{"formula": "NaCuV2O6", "sg": "C2/c", "xc": "r²SCAN", "total magnetic moment per atom [Bohr magnetons per atom]": 0.0}
{"formula": "FeMoCa2Si2", "sg": "P-4m2", "xc": "PBE", "total magnetic moment per atom [Bohr magnetons per atom]": 0.4}
{"formula": "Sb2RuFeO6", "sg": "C2/m", "xc": "PBEsol", "total magnetic moment per atom [Bohr magnetons per atom]": 0.5}
{"formula": "Ru2SrBaO6", "sg": "P4/mmm", "xc": "r²SCAN", "total magnetic moment per atom [Bohr magnetons per atom]": 0.4}
{"formula": "ReWS2Se2", "sg": "P-6m2", "case": "at 2 GPa", "xc": "PBE+D3(BJ)", "total magnetic moment per atom [Bohr magnetons per atom]": 0.1}
{"formula": "vanadyl molybdate", "sg": "P4/n", "case": "+2.4% biaxial strain in the (001) plane, other dimensions held", "xc": "LDA", "total magnetic moment per atom [Bohr magnetons per atom]": 0.0}
{"formula": "SnVS2Se2", "case": "atomically thin sheet", "xc": "PBE", "total magnetic moment per atom [Bohr magnetons per atom]": 0.2}
{"formula": "BaCrSb2", "sg": "I4/mmm", "case": "-0.8% uniaxial strain along [001]", "xc": "PBEsol", "total magnetic moment per atom [Bohr magnetons per atom]": 0.0}
{"formula": "NiCsBO3", "sg": "P212121", "xc": "PBE+U", "total magnetic moment per atom [Bohr magnetons per atom]": 0.0}
{"formula": "Cr2CuBa2P4", "sg": "Ibam", "xc": "PBE", "total magnetic moment per atom [Bohr magnetons per atom]": 0.0}
{"formula": "Ga3V", "sg": "Pm-3n", "xc": "WC", "remark": "not the ground state", "total magnetic moment per atom [Bohr magnetons per atom]": 0.5}
{"formula": "LaNi3B4O12", "sg": "R32", "xc": "LDA", "total magnetic moment per atom [Bohr magnetons per atom]": 0.1}
{"formula": "Fe6GeSi", "sg": "P4/mmm", "case": "+2% biaxial strain in the (001) plane", "xc": "PBEsol", "total magnetic moment per atom [Bohr magnetons per atom]": 1.5}
{"formula": "vanadium(II) selenide", "sg": "Cmcm", "case": "+1.5% shear strain between [010] and [001]", "xc": "PBEsol", "total magnetic moment per atom [Bohr magnetons per atom]": 0.0}
{"formula": "RhCo", "sg": "P-3m1", "case": "+1% uniaxial strain along [11-20]", "xc": "PW91", "total magnetic moment per atom [Bohr magnetons per atom]": 0.0}
{"formula": "manganese(IV) oxide", "sg": "Pnnm", "xc": "HSE06", "total magnetic moment per atom [Bohr magnetons per atom]": 0.0}